{"compound": "titanium disilicide", "space_group": "Fddd", "system": "randomly distributed substitutional In on Si sites, 11.9 defects per 100 lattice sites, i.e. 18% of the Si sublattice", "method": "PBEsol", "density [g/cc]": 4.95, "volume dilatation referred to a perfect lattice of as many sites (uncertain by no less than 0.5 percentage points) [%]": 9.7}
{"compound": "cobalt aluminide", "space_group": "Pm-3m", "system": "vacancies created by randomly removing Al atoms, starting from ferromagnetic order, with defects on 12% of aluminum positions, or 6.1 out of 100 sites in the crystal", "method": "PBEsol", "remark": "not fully relaxed", "density [g/cc]": 6.31, "volume dilatation referred to a perfect lattice of as many sites (uncertain by no less than 0.5 percentage points) [%]": -3.1}
{"compound": "MoSi2", "space_group": "I4/mmm", "system": "antisite disorder, long-range order parameter 0.76, where 1 is ordered and 0 random, begun with parallel moments", "method": "PBEsol", "remark": "relaxed without spin", "density [g/cc]": 6.14, "volume dilatation referred to a perfect lattice of as many sites (uncertain by no less than 0.5 percentage points) [%]": 3.4}
{"compound": "solid Ta(C2H6NO)(NMe2)4 (C2H6NO has SMILES CN(C)[O-])", "system": "molecular crystal, space group Pca21, 8 formula units per primitive cell", "method": "rev-vdW-DF2", "density [g/cc]": 1.703, "shortest lattice parameter [angstrom]": 11.901, "second-largest lattice constant [angstrom]": 16.112, "max(a, b, c) [angstrom]": 16.978}
{"compound": "(Al, Mo) co-doped monoclinic HfO2 (P21/c) with 12.5% Al and 6.25% Mo on the cation sites", "system": "zero pressure, one Hf26Al4Mo2O64 SQS", "method": "r2SCAN+rVV10", "density [g/cc]": 9.217, "effective infrared-active mode frequency [cm^-1]": 316}
{"compound": "rhodium", "space_group": "Fm-3m", "system": "randomly distributed substitutional F on Rh sites, 2.9 defects per 100 lattice sites", "method": "PBEsol", "remark": "many defects may have changed form on relaxing", "density [g/cc]": 12.4, "volume dilatation referred to a perfect lattice of as many sites (uncertain by no less than 0.5 percentage points) [%]": -0.2}
{"compound": "solid Co2(C8H17N2)4 (C8H17N2 has SMILES CC[N-]C(C)=NC(C)(C)C)", "system": "molecular crystal, space group P21/c, 4 formula units per primitive cell", "method": "rev-vdW-DF2", "density [g/cc]": 1.251, "lattice parameter along the unique axis [angstrom]": 16.693}
{"compound": "ruthenium aluminide", "space_group": "Pm-3m", "system": "randomly distributed substitutional Pt on Ru sites, 11.8 defects per 100 lattice sites, i.e. 24% of the Ru sublattice", "method": "PBEsol", "density [g/cc]": 9.36, "volume dilatation referred to a perfect lattice of as many sites (uncertain by no less than 0.5 percentage points) [%]": 1.0}